SiHCl3(ads) → SiHCl2(ads) + Cl(ads) on Si-terminated TaSi2(10-12), CH3-precovered at 7.9 nm⁻², 1.53 nm² cell
functional: harmonic transition-state theory on r2SCAN+rVV10//rev-vdW-DF2
remark: the same calculation in rev-vdW-DF2 missed its lab check on clean surfaces' barriers; the surface itself rearranges; the layer rearranges into a higher form than its reference, and a lower one may exist; an adsorbed state may be short-lived; the layer has a lower arrangement that the search missed; the barrier may be too high, as the path starts above the reactants' lowest state; the barrier may be too low, as DFT didn't follow the whole path
log10 of the reverse rate constant in s⁻¹ at 300 °C, per site at unit coverages: -6.6